DFT results

| Compound | Symmetry | System | Functional | Remark | Result |
|---|---|---|---|---|---|
| ZrTiV₂Mo₄N₈ | C2/m, #12 | - | DFT (PBEsol) | - | DOS near E_F (about ±0.4 eV) 0.421 states/eV per atom; Voigt–Reuss–Hill shear modulus 213.0 GPa; VRH Young's modulus 528.5 GPa; frequency of the highest optical mode at Γ in the computed cell 658.4 cm^-1; formation energy referenced to the P2/m phases of ZrVMo₂N₄ and TiVMo₂N₄ 6.123 meV atom⁻¹; Poisson's ratio (Hill) 0.241 |
| NiAs-type PtSn | P63/mmc | Si substituting for Pt, 1 in 16 | DFT (r2SCAN) | - | DOS near E_F (about ±0.4 eV) 0.381 states/eV per atom |
| LaPd2Al4Si | P4/nmm | - | DFT (r2SCAN) | - | DOS near E_F (about ±0.4 eV) 0.333 states/eV per atom |
| BaMn₂Ge₂ | I4/mmm, #139 | substitutional potassium on the barium site (K_Ba), 1-in-5 replacement | DFT (r2SCAN) | doubtful: it relaxed to a cell whose proportions differ from the given one's by over 8% | DOS near E_F (about ±0.4 eV) 0.331 states/eV per atom; spin polarisation in the vicinity of the Fermi level 34.54 %; total spin moment m_s of the cell 38.99 μB; largest atomic spin magnetic moment 4.042 μB |
| niobium(II) oxide | Pm-3m, #221 | substitutional lithium on the niobium site (Li_Nb), x_Li = 16.7% | LDA (VWN) | - | DOS near E_F (about ±0.4 eV) 0.408 states/eV per atom |
| Ba4Mg4Pb3Ge | I4mm | - | DFT (PBEsol) | - | DOS near E_F (about ±0.4 eV) 0.271 states/eV per atom; Voigt–Reuss–Hill shear modulus 20.65 GPa; VRH Young's modulus 50.90 GPa; frequency of the highest optical mode at Γ in the computed cell 232.5 cm^-1; formation energy referenced to the P4/nmm phases of BaMgPb and BaMgGe 11.66 meV atom⁻¹; Poisson's ratio (Hill) 0.233 |
| Hf₁₀PtSb₅ | C2, #5 | neutral hafnium vacancy (V_Hf) (6-fold site), cell size N_atoms = 32 | TM | - | DOS near E_F (about ±0.4 eV) 0.727 states/eV per atom |
| Sr₆Rh₂Ag | P-31m, #162 | substitutional palladium on the rhodium site (Pd_Rh), x_Pd = 25% | WC | - | DOS near E_F (about ±0.4 eV) 0.577 states/eV per atom |
| Sc₅CNCl₇ | P1, #1 | two dopants in close proximity | hybrid DFT (HSE06) | - | DOS near E_F (about ±0.4 eV) 0.122 states/eV per atom |
| Sc₅GeTe₅ | P-1, #2 | substitutional selenium on the tellurium site (Se_Te) (site 3 of 3), 1-in-15 replacement | DFT (LDA) | - | DOS near E_F (about ±0.4 eV) 0.317 states/eV per atom |
| CaPd₂PAs | I4mm, #107 | substitutional tin on the arsenic site (Sn_As), 1-in-9 replacement | r2SCAN+SOC | - | DOS near E_F (about ±0.4 eV) 0.393 states/eV per atom |
| tetragonal dichromium boride | - | substitutional titanium on the chromium site (Ti_Cr), 1-in-16 replacement | r2SCAN+rVV10 | - | DOS near E_F (about ±0.4 eV) 0.729 states/eV per atom |